Q: What does HSE give for SrPbZrTiO6 (Pmm2)?
A: The computed minimum direct band gap is 4.305 eV.

Q: What does GW (G₀W₀@PBE) give for tetragonal perovskite lead titanate?
A: The computed minimum direct band gap is 4.435 eV.

Q: What does r²SCAN give for ordered HfVSi1.5Ge0.5 (Pm) (biaxial ε∥ = +1.6%, (001) plane)?
A: The DOS within ~0.2 eV of EF is 0.528 states/eV per atom and the average in-plane stress (tensile positive) is 4.020 GPa.

Q: What does GGA-PBE give for Ir2Pd2GeSi3 (Pm)?
A: The average volume per atom is 15.3 A^3/atom.

Task: estimate the PET-OMat-S (machine-learned potential) result for Sr2MnVO6 (P4/mmm).
Answer: bulk modulus B 109 GPa

Task: estimate the MACE-MPA-0 (machine-learned potential) result for Pb2ZnTe3 (I4/mmm).
Answer: E_f -0.29 eV per atom

Q: What does PET-OMat-S (machine-learned potential) give for La2RuTiO6 (R-3)?
A: The Hill shear modulus is 60.77 GPa, the Young's modulus E in the Hill approximation is 163.8 GPa, the C11 is 289.9 GPa, the C12 is 163.5 GPa, the C13 is 129.1 GPa and the C33 is 220.1 GPa.

Task: estimate the MACE-MPA-0 (machine-learned potential) result for ordered In0.25Ga0.25Al0.5Sb (P3m1) (ordered, space group P3m1, 40% unlike pairs).
Answer: energy relative to the P3m1 ordering with 20% unlike pairs -1.918 meV per atom

Task: estimate the LDA result for ordered GaTe0.25Se0.25S0.5 (P3m1).
Answer: computed bandgap 0.00 eV

Task: estimate the LDA result for Au8S (F-43m) (at 6 GPa).
Answer: DOS within ~0.2 eV of EF 0.138 states/eV per atom

Task: estimate the GGA-PBE result for CsScCl4 (P42/nmc) (biaxial ε∥ = +1%, (001) plane).
Answer: computed minimum direct band gap 4.628 eV

Q: What does AM05 give for Ba2LaNbO6 (C2/m) ((010) plane strained biaxially by +1.5%, remaining dimensions unchanged)?
A: The electron band mass is 0.76 m₀.

Task: estimate the r²SCAN result for TaNb2W3C5 (Cm) (+2% biaxial strain in the (010) plane, other dimensions held).
Answer: avg. NN distance rNN 2.122 Å, min. C–1NN distance 2.056 Å and longest C bond length in the first coordination shell 2.325 Å

Q: What does GGA-PBEsol give for ZrSiC2 (P63mc)?
A: The electron band mass is 0.21 m₀.

Task: estimate the GGA-PBE result for Sc2SSe2 (P-6m2).
Answer: average volume per atom 25.4 A^3/atom

Q: What does WC give for hexagonal tantalum disilicide?
A: The DOS within ~0.2 eV of EF is 0.368 states/eV per atom and the ΔE (vs. P6422 phase) is 0.00 meV per atom.